DFT results

We ran r²SCAN+rVV10 on a pseudomorphically strained Ru thin film on an adsorbate-free W-terminated WC(0001) substrate and found that its lattice misfit of the film to the substrate, relative to the film's own hcp (0001) (positive = film under tensile strain) is 7.8 %.

When ZnO (P63mc) with Hf on 6.25% of the Zn sites (2.6×10²¹ cm⁻³) (periodic array of neutral dopants, at the undoped r2SCAN lattice, no spin-orbit coupling) is calculated with HSE06 on r²SCAN geometries (remark: not checked against measurements), the E<sub>F</sub> relative to the CB edge (undoped host, equal number of excess electrons, jellium countercharge) is 2.627 eV.

We ran HSE06 + transition-state theory with a kT/h prefactor on a regular O atom near the interface of amorphous Al<sub>2</sub>O<sub>3</sub> on bixbyite In<sub>2</sub>O<sub>3</sub>(001) (1.9 Å into the amorphous Al2O3 from interface 2, total charge +1, reaction: O-H → H on another O, sought towards the channel's middle) (remark: one path at one site in one model; not checked against measurements) and found that its order of magnitude, log10(k/s⁻¹), of the forward rate with zero-point vibrational energy correction at 125 °C is 10.5, its order of magnitude, log10(k/s⁻¹), of the forward rate with zero-point vibrational energy correction at 400 °C is 11.7, its log10(k<sub>reverse</sub> [s⁻¹]) at 125 °C, incl. ZPE is 4.5 and its log10(k<sub>reverse</sub> [s⁻¹]) at 400 °C, incl. ZPE is 8.2.

When an ordered monolayer of the thiol C8H18S (R-SH → RS* + H*, R = octyl, H* on a surface anion) on bare wurtzite ZnO(10-10) (4.47 molecules per nm², 3 per cell) is calculated with rev-vdW-DF2, the n(gauche) for the tail bonds is 0 per cell, the average number of molecule–surface bonds is 1.33 per molecule and the mean bond length between adsorbate S and surface Zn is 2.33 Å.

We ran r²SCAN on O-deficient site (V_O) with added F close to the a-Al<sub>2</sub>O<sub>3</sub>/a-InGaZn<sub>4</sub>O<sub>7</sub> interface (a-InGaZn<sub>4</sub>O<sub>7</sub> side of interface 1, d = 1.0 Å) (remark: one site in one model; a lower structure may be missing; not checked against measurements) and found that its E<sub>reaction</sub> (passivation, F<sub>2</sub> reservoir) at E<sub>F</sub> = E<sub>midgap</sub> of amorphous InGaZn<sub>4</sub>O<sub>7</sub>, negative for exothermic is -4.06 eV and its ΔE of the reaction defect + HF → passivated defect + 1/2 H<sub>2</sub> at E<sub>F</sub> = midgap of amorphous InGaZn<sub>4</sub>O<sub>7</sub> (ΔE < 0 exothermic) is -1.24 eV.

When an isolated neutral Ge–Zr atom pair (state: lowest found, energy reference: free atoms) is calculated with scalar-relativistic PBE0 (remark: not checked against measurements), the energy relative to the separated atoms at R = 0.3 Å is 8167.8 eV, the energy relative to the separated atoms at R = 0.35 Å is 5513.6 eV, the energy relative to the separated atoms at R = 0.4 Å is 3817.0 eV, the energy relative to the separated atoms at R = 0.45 Å is 2726.8 eV, the energy relative to the separated atoms at R = 0.5 Å is 2015.9 eV and the energy relative to the separated atoms at R = 0.6 Å is 1091.6 eV.

When the reaction O-H* + RuCp2 → O-Ru(C5H5)* + CpH (RuCp2 = bis(cyclopentadienyl)ruthenium) at a full inhibitor layer of trimethoxy(propyl)silane (bound by Si(nPr)(OMe)3 + H* → SiC5H13O2* + CH4O; 2.8 per nm²), less one molecule per cell, on amorphous SiO2 with 4.1 OH per nm² (1.45 nm² cell) is calculated with r²SCAN+rVV10 (remark: not checked against measurements; one patch of a glass that a learned potential made; the slab has a lower form), the ΔE‡ relative to the separated reactants is 1.75 eV, the reaction barrier from the adsorbed state is 2.48 eV, the ΔE‡ shift of the TS level by the inhibitor (inhibited − uninhibited, best site on each) is 1.17 eV, the adsorbed-product state energy with respect to the isolated reactants is 0.94 eV and the reaction energy between isolated reactants and isolated products is 1.96 eV.

When intact adsorbed SiMe3Cl on bare Rh(111) slab (areal coverage of 1.01 per square nanometer) is calculated with r²SCAN on r²SCAN+rVV10 geometries (remark: at best metastable, as a reacted form is lower), the work function (WF) of the surface with the adsorbed species is 3.93 eV.

When an isolated neutral F–Co atom pair (lowest-energy state found, separate α and β spatial orbitals) is calculated with scalar-relativistic r²SCAN, the net number of unpaired electrons at 1.5 Å is 2.

We ran DLPNO-CCSD(T)/CBS//B3LYP-D4 plus ωB97M-V/SMD solvation on the aqueous cleavage of the Si-O bond of SiH2(OH)-OSiH3 (a cluster model of hydrogen silsesquioxane) by OH⁻ (3 further explicit waters, etchant at 1 mol/L, associative path) (remark: this method missed its lab check) and found that its largest free energy barrier at 25 °C measured from the reactants or any preceding minimum is 55.3 kJ/mol and its log10 of the Eyring rate constant per bond (s⁻¹) at 25 °C and 1 M etchant is 3.1.

When the Cu-C pair (Cu<sub>i</sub>–C<sub>Si</sub>) in silicon-I (total magnetization (μB): 0 for q = +1, 1 for q = 0) is calculated with HISS (remark: one charge is never the lowest (negative U); the pair isn't bound at some charges; this method missed its lab check), the (+1/0) CTL above the VBM is 1.29 eV and the (+1/0) CTL below the CBM is 0.13 eV.

We ran LDA on Ce-doped polar orthorhombic HfO<sub>2</sub> (Pca2₁) with Ce on 18.8% of cation sites (no applied stress, one SQS realization with cell contents Hf<sub>26</sub>Ce<sub>6</sub>O<sub>64</sub>) and found that its a-axis lattice parameter is 5.229 Å, its lattice constant b is 5.068 Å and its c-axis lattice parameter is 5.087 Å.

When interstitial Ni in wurtzite InN (P63mc) is calculated with r²SCAN with HSE06 band edges (remark: a lower state may be missing; a further charge may be stable; this method missed its lab check), the maximum stable charge state, q<sub>max</sub> is 2 e and the lowest thermodynamically stable charge state is 1 e.

We ran HSE06 on r²SCAN geometries on a Ga atom (neighbours O at 1.78, 1.80 and 1.81 Å; nearest metal In at 2.99 Å; 1.8 Å from the defect) at an O vacancy (charge +1; the missing O was bonded to 1 In and 2 Ga; nearest metals Ga at 1.8 Å, Ga at 1.8 Å, In at 2.3 Å, Zn at 3.1 Å and Ga at 3.4 Å) in a-In–Ga–Zn–O with cation ratio In:Ga:Zn = 1:1:2 (remark: not checked against measurements; a learned potential made the glass; this method's Ga and In couplings were 30 to 70% too small in two measured radicals; the isotropic part lacks core polarization; this form is never the stable one in HSE06) and found that its isotropic hyperfine parameter for ⁶⁹Ga is 430 MHz, its smallest-magnitude principal value of the ⁶⁹Ga hyperfine tensor is 386 MHz, its principal ⁶⁹Ga HFCC (middle in magnitude) is 389 MHz and its ⁶⁹Ga hyperfine principal value (largest in magnitude) is 514 MHz.

We ran r²SCAN+rVV10 on the reaction NMe3 → C3H8N* + H* (by C-H scission, on the surface's metal atoms; NMe3 = trimethylamine) on clean TiN(100) surface (slab cell with a surface area of 1.16 nm²) and found that its C–H separation at the saddle point for the bond that breaks is 1.71 Å, its lower bound on the saddle-point imaginary frequency is 963 cm-1 and its ZPE contribution to the energy of the transition state measured from the separated reactants is -0.13 eV.

When the initial uptake of tricarbonyl(trimethylenemethane)ruthenium after the inhibitor 1,2,4-triazole (100 Pa; a layer with a one-molecule gap in each cell wherever it stays) on bare Ru(0001) versus amorphous SiO2 with 4.1 OH per nm² (precursor at 10 Pa) is calculated with transition-state theory on optB88-vdW//r²SCAN+rVV10 (no better than guessing on published processes) (remark: r2SCAN+rVV10 missed its lab check on sticking probabilities; first steps on ideal surfaces, not a film's selectivity; one patch of a glass that a learned potential made; the reference surface relaxed to a lower form; the slab has a lower form; this approach missed its lab check on selectivity; uptake on Ru(0001) is rough), the log10(R_Ru(0001)/R_SiO<sub>2</sub>) for uptake at 150 °C is 4.6.